Computed values

PBEsol run on TiCuSiAs (P4/nmm) finished: volume = 14.2 A^3/atom
r2SCAN run on monoclinic Ga3Cu7Th2 (P2/m) finished: volume = 16.0 A^3/atom
r2SCAN+rVV10 run on K2NaAlAs2 (Ibam) finished: volume = 26.6 A^3/atom
r2SCAN+rVV10 run on orthorhombic Ga5As3Te2Se (Pmm2) finished: volume = 25.3 A^3/atom